Task: estimate the WC result for Pb2FeNbO6 (P4/mmm) (+1% biaxial strain in the (100) plane).
Answer: net magnetization 0.4 μB/atom